At the vdW-DF-cx level, the (0001) surface of mitrofanovite Pt3Te4 in R-3m shows a surface energy γ of 0.37 J/m^2.
At the r²SCAN+rVV10 level, a Na6MgO4(21-30) slab in P63mc shows a surface energy γ of 0.70 J/m^2.